[r2SCAN on r2SCAN+rVV10 geometries] SiO2(101) (α-cristobalite, single SiOH: 4.9 nm⁻²), N atom (in C5H15N2O3Sn; bonded to 2 C and Sn; accepting an H bond from O; one of 2 alike) of the adsorbed product of the step O-SnMe(NMe2)2* + O3 → O-Sn(NMe2)2(OOOMe)* (earlier: SnMe(NMe2)3 binds at O-H and loses NMe2 as HNMe2), coverage 0.61 × 10¹⁴ cm⁻² (remark: the product may have lower forms): ground-state Bader charge of N = -1.26 e, Bader atomic charge q(N) in the core-hole final state, hole charge counted = -1.18 e, ΔN_Bader of the adsorbate (core-hole state minus ground state, overestimates charge transfer) = 0.15
[DFT-r2SCAN] alpha-gallium nitride, lithium-aluminum pair (Li_i–Al_Ga), charge state +1: Bader effective charge of an individual N atom at a distance of 0.1 Å from the defect center = -1.84 e, mean QTAIM charge q(Ga) of 3 atoms 2.0 Å from the centre of the defect = 1.58 e, q_Bader(N) at 3.1 Å from the defect centre (mean of 2 atoms, lower-valued of 2 distinct sets there) = -1.80 e, N Bader charge averaged over 3 atoms of the type with the higher signed value among 2 types 3.1 Å from the defect center = -1.63 e, Bader charge of one N atom 3.2 Å from the defect center (lower value of the 2 types at that distance) = -1.80 e, Bader charge on a single N atom at 3.2 Å from the defect centre, the higher of 2 distinct values there = -1.66 e
[r2SCAN on r2SCAN+rVV10 geometries] clean monoclinic HfO2(-111) surface, N atom (in C8H24N4Ta; bonded to 2 C and Ta; N-C 1.46 Å, N-Ta 1.99 Å) of the adsorbed product of the step Ta(NMe2)5 → Ta(NMe2)4* + NMe2*, coverage 0.76 × 10¹⁴ cm⁻² (remark: the product may have lower forms): ground-state Bader charge of N = -1.26 e, Bader atomic charge q(N) in the core-hole final state, hole charge counted = -1.18 e, ΔN_Bader of the adsorbate (core-hole state minus ground state, overestimates charge transfer) = 0.25
[DFT-r2SCAN] β-Si3N4 [P63/m], Hf on Si's site next to interstitial O, charge -2: mean QTAIM charge q(N) of 2 atoms 3.1 Å from the centre of the defect = -2.31 e, Bader effective charge of an individual N atom at a distance of 3.2 Å from the defect center = -2.18 e, Bader effective charge of an individual Si atom at a distance of 3.4 Å from the defect center = 3.08 e, Bader effective charge of an individual N atom at a distance of 3.6 Å from the defect center = -2.31 e, Bader effective charge of an individual N atom at a distance of 5.2 Å from the defect center = -2.21 e, Bader effective charge of an individual Si atom at a distance of 6.0 Å from the defect center = 3.07 e